Computed values

With r²SCAN, we obtain for Sc₂Mg₂Hf in I4/mmm, No. 139 a net magnetic moment μ of 0.00 μ_B/atom.

Calculations on NdDyTe2 in P63mc with r²SCAN+rVV10 (remark: 4f moments left out) yield a net magnetic moment μ of 0.00 μ_B/atom.

With r²SCAN, we obtain for CaIn₅O₈ in P4₃32, No. 212 a net magnetic moment μ of 0.00 μ_B/atom.

With HSE06+D3, we obtain for tetragonal lead(II) tellurite a net magnetic moment μ of 0.00 μ_B/atom.

Calculations on dititanium nitride in Cmcm, No. 63 with PBEsol yield a net magnetic moment μ of 0.00 μ_B/atom.

Calculations on K₂CoV₂O₇ in P4̄2₁m, No. 113 with r²SCAN+U (remark: the magnetic order is undecided) yield a net magnetic moment μ of 0.25 μ_B/atom.

Calculations on SrAg₂SiS₄ in I4̄2m, No. 121 with r²SCAN+rVV10 yield a net magnetic moment μ of 0.00 μ_B/atom.

With r²SCAN, we obtain for Hf2InN in P63/mmc a net magnetic moment μ of 0.00 μ_B/atom.

Calculations on Ag₁₆Al₁₅SbTe₈Se₂₄ in P1, No. 1 with HSEsol yield a net magnetic moment μ of 0.00 μ_B/atom.

With r²SCAN, we obtain for CaZr2Rh3 in P4/mmm a net magnetic moment μ of 0.00 μ_B/atom.

Calculations on Ca₂CdSbP in Cmc2₁, No. 36 with r²SCAN yield a net magnetic moment μ of 0.00 μ_B/atom.

With PBEsol, we obtain for CeCoGa in C2/m, No. 12 a net magnetic moment μ of 0.00 μ_B/atom.

With r²SCAN, we obtain for TiNb₂C₂ in Fddd, No. 70 a net magnetic moment μ of 0.00 μ_B/atom.

With rev-vdW-DF2, we obtain for HgZnSe₂ in R3m, No. 160 a net magnetic moment μ of 0.00 μ_B/atom.

With r²SCAN, we obtain for Mg2HfZr2 in I4/mmm a net magnetic moment μ of 0.00 μ_B/atom.

With r²SCAN, we obtain for Co₂Pt₃ in I4/mmm, No. 139 a net magnetic moment μ of 1.06 μ_B/atom.

With r²SCAN, we obtain for Rh₃Sb₂ in P6̄m2, No. 187 a net magnetic moment μ of 0.00 μ_B/atom.

Calculations on Hf₄C₃O in Cmmm, No. 65 with r²SCAN yield a net magnetic moment μ of 0.00 μ_B/atom.

With r²SCAN, we obtain for NbNi4Rh in F-43m a net magnetic moment μ of 0.30 μ_B/atom.

Calculations on MgBe7Ge8As4P12 in P1 with r²SCANh yield a net magnetic moment μ of 0.00 μ_B/atom.

With r²SCAN, we obtain for MnPd15Se32 in P-1 (remark: the magnetic order is undecided) a net magnetic moment μ of 0.10 μ_B/atom.

With r²SCAN, we obtain for Gd₄NiTe₂ in Pnma, No. 62 a net magnetic moment μ of 4.44 μ_B/atom.

Calculations on Sc4S3 in Cmmm with r²SCAN+rVV10 yield a net magnetic moment μ of 0.00 μ_B/atom.

Calculations on Ti₃Mn₂Rh in P4/mmm, No. 123 with r²SCAN yield a net magnetic moment μ of 0.11 μ_B/atom.

With r²SCAN, we obtain for NiRhSi₂ in Pmc2₁, No. 26 a net magnetic moment μ of 0.00 μ_B/atom.

With r²SCAN+rVV10, we obtain for BiICl2 in C2/m a net magnetic moment μ of 0.00 μ_B/atom.

Calculations on Ag₂AlBSe₄ in I4̄, No. 82 with r²SCAN+rVV10 yield a net magnetic moment μ of 0.00 μ_B/atom.

With r²SCAN+rVV10, we obtain for TiCoBi in F4̄3m, No. 216 a net magnetic moment μ of 0.00 μ_B/atom.

With r²SCANh, we obtain for Ga₇Al₈BAs₈P₈ in P1, No. 1 a net magnetic moment μ of 0.00 μ_B/atom.

With HSE06, we obtain for Fe₈PtGa₇Te₈O₄₈ in P312, No. 149 (remark: the magnetic order is undecided) a net magnetic moment μ of 0.01 μ_B/atom.

Calculations on Mo₃N₂ in R3̄m, No. 166 with r²SCAN+rVV10 yield a net magnetic moment μ of 0.00 μ_B/atom.

With revTPSS, we obtain for ScTi₂Al₅ in I4/mmm, No. 139 a net magnetic moment μ of 0.00 μ_B/atom.